| compound | symmetry | case | theory | remark | result |
|---|---|---|---|---|---|
| Ti3Co2Au3 | P-62m | at 2 GPa | PBEsol+DMFT | - | largest screened d-shell local moment in the paramagnetic phase 0.137 μB; largest instantaneous d-shell moment m_inst 1.631 μB; QP mass enhancement 1.219 |
| AlTiTaO6 | P42nm | - | TM | doubtful: it includes the strain energy of another functional's geometry | formation enthalpy -3.03 eV per atom |